Task: estimate the B2GP-PLYP-D3(BJ)//ωB97X-D3(BJ) result for the gas-phase dissociative ionization e⁻ + Ca(O2CH)2 → Ca(O2CH)⁺ + O2CH + 2 e⁻ (remark: not checked against measurements).
Answer: thermochemical threshold Eth(0 K) 11.43 eV

Task: estimate the r2SCAN-D4//ωB97X-D3(BJ) result for the gas-phase dissociative electron attachment e⁻ + SbFCl2 → SbFCl + Cl⁻ (remark: not checked against measurements).
Answer: thermochemical threshold Eth(0 K) -0.05 eV

Task: estimate the PBE0-D3(BJ)//ωB97X-D3(BJ) result for the gas-phase ion-pair formation e⁻ + nPrOH → CH2CH2OH⁺ (rearranged) + CH3⁻ + e⁻ (parent molecule: 1-propanol) (remark: not checked against measurements).
Answer: thermochemical threshold Eth(0 K) 10.17 eV

Q: What does PBE0-D3(BJ)//ωB97X-D3(BJ) give for the gas-phase electron-impact dissociative ionization e + Pt(CO)2(OH2) → Pt(CO)2⁺ + H2O + 2e (remark: not checked against measurements)?
A: The thermochemical threshold Eth(0 K) is 9.14 eV.

Task: estimate the ωB97M-V//ωB97X-D3(BJ) result for the formation of the GaFI⁺/F⁻ ion pair in electron collisions with free GaF2I molecules (remark: not checked against measurements).
Answer: thermochemical threshold Eth(0 K) 9.83 eV

Task: estimate the PBE0-D3(BJ)//ωB97X-D3(BJ) result for the gas-phase DEA reaction NOI + e⁻ → NO⁻ + I (remark: not checked against measurements).
Answer: thermochemical threshold Eth(0 K) 0.54 eV

Task: estimate the ωB97M-V//ωB97X-D3(BJ) result for O2CH⁻ formation from gaseous HfCl3(O2CH) by electron-induced ion-pair dissociation, leaving HfCl3⁺ (remark: not checked against measurements).
Answer: thermochemical threshold Eth(0 K) 9.97 eV

Task: estimate the ωB97M-V//ωB97X-D3(BJ) result for the gas-phase dissociative ionization e⁻ + AlCl → Al⁺ + Cl + 2 e⁻ (remark: not checked against measurements).
Answer: thermochemical threshold Eth(0 K) 10.96 eV

Task: estimate the ωB97M-V//ωB97X-D3(BJ) result for the gas-phase dissociative ionization e⁻ + SnF4(OMe2) → SnF3(OMe2) + F⁺ + 2 e⁻ (remark: not checked against measurements).
Answer: thermochemical threshold Eth(0 K) 22.16 eV

Q: What does B2GP-PLYP-D3(BJ)//ωB97X-D3(BJ) give for the gas-phase ion-pair formation e⁻ + GeCl3(acac) → GeCl3⁻ + acac⁺ (rearranged) + e⁻ (acac: acetylacetonato) (remark: not checked against measurements)?
A: The thermochemical threshold Eth(0 K) is 7.66 eV.

Task: estimate the CCSD(T)//ωB97X-D3(BJ) result for the gas-phase dissociative ionization e⁻ + TeO2Br2 → TeOBr2 + O⁺ + 2 e⁻ (remark: not checked against measurements).
Answer: thermochemical threshold Eth(0 K) 15.68 eV

Q: What does PBE0-D3(BJ)//ωB97X-D3(BJ) give for the gas-phase dissociative ionization e⁻ + Ni(CO)(PMe3) → Ni(CO) + PMe3⁺ + 2 e⁻ (remark: not checked against measurements)?
A: The thermochemical threshold Eth(0 K) is 9.55 eV.

Q: What does ωB97M-V//ωB97X-D3(BJ) give for the gas-phase dissociative ionization e⁻ + Nb(NtBu)H3 → NbH3⁺ + NtBu + 2 e⁻ (remark: not checked against measurements; unsure, as CCSD(T) disagrees)?
A: The thermochemical threshold Eth(0 K) is 13.78 eV.

Q: What does PBE0-D3(BJ)//ωB97X-D3(BJ) give for the process e⁻ + In(NH2)2 → In(NH2) + NH2⁻ (dissociative attachment, gas phase) (remark: not checked against measurements)?
A: The thermochemical threshold Eth(0 K) is 0.67 eV.

Q: What does ωB97M-V//ωB97X-D3(BJ) give for the gas-phase ion-pair formation e⁻ + SiMe2(NMe2) → SiMe2⁺ + NMe2⁻ + e⁻ (remark: not checked against measurements)?
A: The thermochemical threshold Eth(0 K) is 10.05 eV.

Q: What does ωB97M-V//ωB97X-D3(BJ) give for the gas-phase dissociative electron attachment e⁻ + CoI(CO)3 → CoI(CO)2⁻ + CO (remark: not checked against measurements; a ground state's spin is unsure; spin-contaminated)?
A: The thermochemical threshold Eth(0 K) is -0.79 eV.

Q: What does r2SCAN-D4//ωB97X-D3(BJ) give for the appearance of H⁺ from gaseous SeH(SH) under electron impact (co-products: Se(SH) + 2 e⁻) (remark: not checked against measurements)?
A: The thermochemical threshold Eth(0 K) is 16.34 eV.

Q: What does B2GP-PLYP-D3(BJ)//ωB97X-D3(BJ) give for OH⁻ formation from gaseous PO2(OH) by electron-induced ion-pair dissociation, leaving PO2⁺ (remark: not checked against measurements)?
A: The thermochemical threshold Eth(0 K) is 13.43 eV.

Task: estimate the PBE0-D3(BJ)//ωB97X-D3(BJ) result for the appearance of I⁺ from gaseous MoI4 under electron impact (co-products: MoI3 + 2 e⁻) (remark: not checked against measurements; includes a large, rough spin-orbit shift).
Answer: thermochemical threshold Eth(0 K) 12.70 eV

Q: What does ωB97M-V//ωB97X-D3(BJ) give for the SeF2⁺ + O + 2e⁻ channel in electron ionization of gaseous SeOF2 (remark: not checked against measurements)?
A: The thermochemical threshold Eth(0 K) is 14.23 eV.

Q: What does CCSD(T)//ωB97X-D3(BJ) give for the gas-phase DEA reaction PbF2 + e⁻ → PbF⁻ + F (remark: not checked against measurements)?
A: The thermochemical threshold Eth(0 K) is 3.50 eV.

Task: estimate the B2GP-PLYP-D3(BJ)//ωB97X-D3(BJ) result for the gas-phase dissociative ionization e⁻ + AlMe2(NSi2H6) → AlMe(NSi2H6)⁺ (rearranged) + CH3 + 2 e⁻ (remark: not checked against measurements).
Answer: thermochemical threshold Eth(0 K) 9.58 eV

Task: estimate the B2GP-PLYP-D3(BJ)//ωB97X-D3(BJ) result for the gas-phase ion-pair formation e⁻ + Si(NMe2)2(OiPr) → Si(NMe2)2⁺ + OiPr⁻ + e⁻ (remark: not checked against measurements).
Answer: thermochemical threshold Eth(0 K) 8.64 eV

Task: estimate the r2SCAN-D4//ωB97X-D3(BJ) result for the appearance of H⁺ from gaseous CF3CH2CH3 under electron impact (co-products: CH3CHCF3 + 2 e⁻) (parent molecule: 1,1,1-trifluoropropane).
Answer: thermochemical threshold Eth(0 K) 17.64 eV